Simulation summary

According to optB88-vdW, tetragonal Au2Pt9Mn (P4/mmm, #123) (ε_biax = -0.75% in the (100) plane) has a magnetic moment of 0.37 Bohr magnetons per atom.
According to DFT-HSE06, AlB2-type MnB2 (applied [1-100]–[0001] shear of +3.38%) has a magnetic moment of 0.00 Bohr magnetons per atom. Measurements on unstrained MnB2 (AlB2 type, P6/mmm) find a saturation moment per atom of 0.0833 μB (bulk magnetic measurements).
At the DFT-PBEsol level, tetragonal PtCo4V2GeSi4 (I4mm, #107) (P = 7.5 GPa) shows a magnetic moment of 0.00 Bohr magnetons per atom.
At the DFT-PBEsol level, CrCo2 (Cm) shows a magnetic moment of 0.14 Bohr magnetons per atom.
According to v2-sregTM, B2 MnNi (Pm-3m, #221) (uniaxial strain ε = +1% along [001]) has a magnetic moment of 2.23 Bohr magnetons per atom.
At the DFT-HSE06 level, orthorhombic Ni7PtCoFe3 (Pmmm, #47) shows a magnetic moment of 1.50 Bohr magnetons per atom.
At the PBEsol+SOC level, tetragonal Al2Co2RhRuTi2 (P-4m2, #115) shows a magnetic moment of 0.03 Bohr magnetons per atom.
According to DFT-PBEsol, tetragonal CuUBa2O6 (I4/mmm, #139) has a magnetic moment of 0.10 Bohr magnetons per atom.
At the DFT-r2SCAN level, orthorhombic CrTiMo2N4 (Imma, #74) (remark: doubtful) shows a magnetic moment of 0.35 Bohr magnetons per atom.
According to DFT-r2SCAN, W2CoPt4Cu (P4/mmm) has a magnetic moment of 0.44 Bohr magnetons per atom.
At the DFT-r2SCAN level, monoclinic Ta2AlTiO8 (P2, #3) shows a magnetic moment of 0.08 Bohr magnetons per atom.
According to DFT-r2SCAN, monoclinic VZrSi2O7 (C2, #5) (antiferromagnetic order between adjacent (110) planes) has a magnetic moment of 0.00 Bohr magnetons per atom.
At the DFT-HSE06 level, tetragonal MnRbCsCl4Br2 (I-4m2, #119) (constrained to the CsKMnCl4Br2 lattice) shows a magnetic moment of 0.33 Bohr magnetons per atom.
At the DFT (LDA) level, orthorhombic CuSrO2 (uniaxial strain ε = +1% along [010]) shows a magnetic moment of 0.00 Bohr magnetons per atom.
According to B3PW91, triclinic CuS2O7 (P-1, #2) (P = 9 GPa) has a magnetic moment of 0.10 Bohr magnetons per atom.
According to SOGGA, tetragonal InMn7N2 (P4/mmm, #123) (remark: doubtful) has a magnetic moment of 0.05 Bohr magnetons per atom.